Calculated properties

crystal; symmetry; system; functional; lowest zone-center optical phonon frequency (negative if imaginary) [cm⁻¹]
VO2At; Cmcm; with the lattice vectors of TaO2At; r2SCAN+D3(BJ); -615.6
Mo2IrSi3; P4/mmm; -; MACE-MPA-0 (machine-learned potential); -56.38
NbRu5; Cmmm; -; r2SCAN meta-GGA; 114.9
In4N3Sb; Pm; -; DFT (PBEsol); 44.30